First-principles data

Ge3C (space group C2/m), +2% biaxial strain in the (010) plane / DFT (PBE) / mean atomic volume 18.0 Å3/atom
33R-SiC (space group R3m) / DFT (PBE) / a 3.095 Å / length of lattice vector c 83.52 Å / ρ 3.172 g/cm^3 / mean nearest-neighbor separation 1.895 Å / closest interatomic contact involving silicon 1.894 Å; vs observed: a = 3.073, c = 82.94 Å (33R, hexagonal axes); SiC (phase not stated): density = 3.2 g/cm³ (fibre)
TaTiCo6Al4 (space group Pmm2) / r2SCAN meta-GGA / total magnetic moment per atom 0.28 Bohr magnetons per atom
Ba2Cu2PSb (space group P-6m2), +2% biaxial strain in the (0001) plane / DFT (PBEsol) / ε_⊥ (normal to the (0001) plane) -1.941 %